Simulation summary

According to r2SCAN, ZnBa3O4 in R3m has a largest coupling of a longitudinal thickness vibration of 4.2 %, a largest longitudinal piezoelectric strain coefficient of 17.6 pC/N, a largest longitudinal piezoelectric stress coefficient of 0.91 C/m², a largest transverse coefficient e31,f of a clamped film of 1.08 C/m², a largest longitudinal piezoelectric voltage coefficient of 90.3 mV m/N and a largest harvesting figure e31,f²/ε of 6.5 GPa.